DFT results

[r2SCAN+U] Th₄UO₁₀ in R3̄m, rhombohedral: mean Bader charge (Th) = 2.77 e, mean Bader charge (U) = 2.64 e, mean Bader charge (O) = -1.37 e
[r2SCAN] ScHfZn₃ in Cmcm, orthorhombic: energy of formation = -0.33 eV/atom
[r2SCAN] BaSr₃Ag₄ in Im3̄m, cubic: interband ε2 (3 eV) = 6.7, interband ε2 (5 eV) = 3.4
[r2SCAN+rVV10] C13H14N4S in Pc: volume = 9.5 Å³/atom
[r2SCAN] Au₇In₂Bi in Cmmm, orthorhombic: volume = 22.3 Å³/atom
[r2SCAN] La₂InGa₂ in Cmmm, orthorhombic: interband ε2 (0.5 eV) = 44, interband ε2 (0.75 eV) = 31, interband ε2 (1 eV) = 29, interband ε2 (1.25 eV) = 31, interband ε2 (1.5 eV) = 26, interband ε2 (2 eV) = 22
[r2SCAN+rVV10 shifted to the HSE06 gap] KMnAuS₂ in Cmme, orthorhombic: refractive index at 589 nm (along a) = 2.90, refractive index at 589 nm (along b) = 2.46, refractive index at 589 nm (along c) = 2.66
[r2SCAN] Y₃SiS₂ in P3̄m1, trigonal: permittivity at 633 nm (ε1) = 1.9, permittivity at 633 nm (ε2) = 9.6
[r2SCAN] Ba₂Ni₅Ga₄ in Fmmm, orthorhombic: quadrupole coupling size (Ga) = 28.8 MHz, highest NQR line (Ga) = 14.7 MHz
[r2SCAN+rVV10] PtInF₆ in C2/m, monoclinic (remark: elastically unstable): elastic constant (C11) = 141 GPa, elastic constant (C12) = 5.1 GPa, elastic constant (C13) = 92.7 GPa, elastic constant (C22) = 47.1 GPa, elastic constant (C23) = 11.3 GPa, elastic constant (C33) = 116 GPa
[r2SCAN] ZnIrSbO₆ in P4₂nm, tetragonal: sizes of spin moments (with spin-orbit coupling, Ir) = 0.72 μB
[r2SCAN] trinickel silicide in P6₃/mmc, hexagonal: shear modulus = 78.8 GPa, Young's modulus = 213 GPa, Poisson ratio = 0.35, density = 8.13 g/cm³, hydrostatic bulk modulus = 239 GPa, universal anisotropy index = 0.93; vs observed: Ni3Si (Pm-3m): Young's modulus = 139.3 GPa; Ni3Si (cubic, Pm-3m): density = 7.87 g/cm³ (calculated from X-ray lattice constants)
[r2SCAN] Zr₄GaAsN₂ in P6̄m2, hexagonal: colour CIELAB (L*) = 77, colour CIELAB (a*) = 3, colour CIELAB (b*) = -4, colour CIELAB (C*) = 4
[r2SCAN] D019 MoIr₃: permittivity at 633 nm (ε1) = 14, permittivity at 633 nm (ε2) = 39
[r2SCAN] Y₅In₂As in I4/mcm, tetragonal: calculated band gap = 0.00 eV
[r2SCAN+rVV10] TaSeBr in C2/m: reflectance (450 nm) = 23 %, reflectance (550 nm) = 24 %, reflectance (633 nm) = 25 %, reflectance (650 nm) = 25 %